Computed values

formula; symmetry; system; method; remark; result
orthorhombic Ga3Ba2Si; No. 69; Ge on the Si site (GeSi), 1-in-4 replacement; GAM; -; electronic density of states near the Fermi level (within about 0.4 eV) 0.568 states/eV per atom
CaMg14Zr; P4/mmm; neutral Zr-on-Mg antisite (site 1 of 5), 32-atom cell; PBEsol; -; electronic density of states near the Fermi level (within about 0.4 eV) 0.622 states/eV per atom
tetragonal Cu2Zr2Si2AsP; No. 99; -; r²SCAN-L; -; electronic density of states near the Fermi level (within about 0.4 eV) 0.194 states/eV per atom
triclinic Sc6As3PS2; No. 2; N on the S site (NS), 1-in-6 replacement; mBEEF; -; electronic density of states near the Fermi level (within about 0.4 eV) 0.272 states/eV per atom
tetragonal FeBa2O2F2; No. 139; -; PBEsol; -; "electronic density of states near the Fermi level (within about 0.4 eV) 0.364 states/eV per atom; spin polarization near the Fermi level -76.46 %; maximum local spin moment 3.025 μ_B"
tetragonal Al3Pt4MgCa2; No. 115; neutral Pt vacancy (VPt) (site 3 of 3), 40 atoms per supercell; BEEF-vdW; -; electronic density of states near the Fermi level (within about 0.4 eV) 0.448 states/eV per atom
orthorhombic Au2RhBa5; No. 55; -; r²SCAN+SOC; -; electronic density of states near the Fermi level (within about 0.4 eV) 0.682 states/eV per atom
Mg2ZrPt9; P4/mmm; Pd substituting for Pt (site 1 of 4), 1 in 18; PBEsol; -; electronic density of states near the Fermi level (within about 0.4 eV) 0.680 states/eV per atom
GaGeSb; P-3m1; neutral Sb-on-Ge antisite, 24-atom cell; rVV10; -; electronic density of states near the Fermi level (within about 0.4 eV) 0.175 states/eV per atom
cubic Cu4PdYb; No. 216; Y on the Yb site (YYb), 1-in-4 replacement; SOGGA11; -; electronic density of states near the Fermi level (within about 0.4 eV) 0.367 states/eV per atom
rhombohedral BiV5Zr6C2; No. 160; widely separated impurity pair; r²SCAN+rVV10+SOC; -; electronic density of states near the Fermi level (within about 0.4 eV) 1.113 states/eV per atom
rhombohedral InGe6Te8; No. 148; -; HSE12s; -; electronic density of states near the Fermi level (within about 0.4 eV) 0.310 states/eV per atom
trigonal PtSrBa; No. 156; neutral Sr vacancy (VSr), 27 atoms per supercell; r²SCAN; -; electronic density of states near the Fermi level (within about 0.4 eV) 0.496 states/eV per atom
rhombohedral SnSc2As; No. 166; Ti on the Sc site (TiSc), 1-in-14 replacement; optB88-vdW; -; electronic density of states near the Fermi level (within about 0.4 eV) 0.440 states/eV per atom
tetragonal Cu3Ag4; No. 107; neutral Cu vacancy (VCu) (site 2 of 3), 35 atoms per supercell; r²SCAN; -; electronic density of states near the Fermi level (within about 0.4 eV) 0.275 states/eV per atom
tetragonal PdPt4MgSb; No. 123; neutral Pd-on-Mg antisite (PdMg), 28 atoms per supercell; optB88-vdW; -; electronic density of states near the Fermi level (within about 0.4 eV) 0.553 states/eV per atom
tetragonal Ni2PtCo3Fe6; No. 123; Zn on the Fe site (ZnFe) (site 2 of 3), 16.7% Zn doping; r²SCAN; -; "electronic density of states near the Fermi level (within about 0.4 eV) 0.714 states/eV per atom; spin polarization near the Fermi level -63.73 %; net μ_spin per cell 21.81 μ_B; maximum local spin moment 3.141 μ_B"
orthorhombic GaCoCuO4; No. 74; Ni on the Co site (NiCo), 1-in-4 replacement; r²SCAN; "not the ground state; doubtful"; "electronic density of states near the Fermi level (within about 0.4 eV) 0.279 states/eV per atom; spin polarization near the Fermi level -83.90 %; net μ_spin per cell 19 μ_B"
tetragonal NiFe2Hf3; No. 123; neutral Ni-on-Fe antisite (NiFe), 24 atoms per supercell; r²SCAN; -; electronic density of states near the Fermi level (within about 0.4 eV) 0.720 states/eV per atom
orthorhombic MoTa3AsP3; No. 38; -; PBEsol; -; electronic density of states near the Fermi level (within about 0.4 eV) 0.322 states/eV per atom
hexagonal SnAl5Sr5; No. 187; neutral B interstitial defect (B(i)), 44 atoms per supercell; SCAN+rVV10; -; electronic density of states near the Fermi level (within about 0.4 eV) 0.335 states/eV per atom
Mg2Ru2P; C2/m; neutral H interstitial, 30-atom cell; LDA; -; electronic density of states near the Fermi level (within about 0.4 eV) 0.358 states/eV per atom
Al4N2AsP; Cc; -; PBEsol; -; "electronic density of states near the Fermi level (within about 0.4 eV) 0.098 states/eV per atom; ΔH_mix relative to Al2NP (Pmn21) and Al2NAs (Pmn21) 4.623 meV atom⁻¹"
D019 SnTi3; -; Ag on the Sn site (AgSn), 25% Ag doping; r²SCAN; doubtful: the average over energy may be far from the value at the Fermi level itself, and can even change the other way; electronic density of states near the Fermi level (within about 0.4 eV) 1.088 states/eV per atom